| Formula | Space group | System | Theory | Remark | Result |
|---|---|---|---|---|---|
| Ta(NH₂)₂ + O⁺ dissociation channel of isolated TaO(NH₂)₂⁺ | - | - | ωB97M-V//ωB97X-D3(BJ) | not checked against measurements | dissociation energy at 0 K 14.75 eV |
| LuSi | Cmcm | Siᵢ center | r2SCAN | - | point-defect relaxation volume from a 192-site supercell calculation 18.8 Å^3; d_min(defect–Si) 2.37 angstrom; Bader net charge of the silicon atom forming the defect -1.10 e |
| wurtzite AlN | P6₃mc | P_Al center, charge +1, spin 1/2, about Cs symmetry, nucleus: Al with 4 N at 1.86 to 1.93 Å, 3.15 Å from the atom with the most spin, mean of 2 alike | HSE06 | this charge is never the stable one | aluminum-27 nuclear quadrupole coupling eQV_zz/h 5.42 MHz; quadrupolar asymmetry parameter η_Q 0.61; Voronoi spin population of the atom 0.015 electrons; integrated s spin density inside the atomic PAW sphere 0.003 electrons; N_p↑ − N_p↓ in the atom's PAW sphere 0.004 electrons; d-projected spin magnetization within the atom's PAW sphere 0.002 electrons |
| bare Si(100) in the p(2×2) buckled-dimer reconstruction | - | surface Si atom (bonded to 3 Si, and to C of the adsorbate; 0.5 Å below the adsorbate-free surface's top heavy atom) beside reacted Mo(CO)6 (split into C5MoO5 (on Si) and CO (on Si)), at a coverage of 0.85/nm² | PBEsol ΔSCF on r²SCAN+rVV10 geometries | its lab check passed, but had no case like this; other products may be lower | Si 2p3/2 binding energy (referenced to the vacuum level of the adsorbate-free surface, calibrated to one measured line) 105.27 eV; ΔBE(Si 2p3/2) vs. the substrate peak 0.93 eV |
| zinc-blende GaAs | - | Sb_As center, zero net charge | HSE06 | - | Sb self-force constant (same in all directions) 12.1 eV/Å² |
| antipolar orthorhombic (Pbca) ZrO2 with Mg on 3.12% of the cation sites and compensating vacancies on 1.56% of the O sites | - | clamped to the polar phase's (001) plane at 0% biaxial strain, in its own lowest orientation, one quasi-random Zr31MgO63 cell | LDA | not checked against measurements | pseudocubic lattice parameter, shortest axis 4.994 angstrom; length of the middle pseudocubic axis 5.014 angstrom; longest pseudocubic lattice constant 5.203 angstrom |
| amorphous In-Ga-Zn-O (In:Ga:Zn = 1:1:4) | - | Zn atom (bonded to 4 O at 1.89 to 2.04 Å), pristine, quenched model 3 | HSE06 on r²SCAN geometries | such values missed their lab check; a learned potential made the glass | C_Q(⁶⁷Zn) -26.3 MHz |
| Si₃₀C₁₀O₅₅H₃₀ supercell representing OSG (SiCOH) with 1 terminal methyl per 3 Si | - | reaction Si-O + H2O → Si-OH + H-O of one molecule with one Si-O bond, one bond chosen as representative, 1.62 Å long, coordination 4 O at the attacked Si and 2 Si at the leaving O, angle at that O 132° | PBE0-D3(BJ) on r²SCAN+rVV10 geometries | barely checked against measurements; the glass is a bond-switching model; probably about 0.2 eV too low, to judge by coupled cluster on molecules | E(TS) − E(free molecule) − E(empty glass) 1.54 eV; activation energy relative to the molecule's lowest-energy state next to the bond 1.97 eV |